1. Se impurity at the Σ9 (221)[1-10] symmetric tilt grain boundary in face-centered cubic Cu, Γ = 1/0.77 atoms/nm²: RPBE (remark: the same calculation in r2SCAN missed its lab check) solute segregation energy to the lowest-energy site from a substitutional site in bulk Cu (negative if bound) -0.49 eV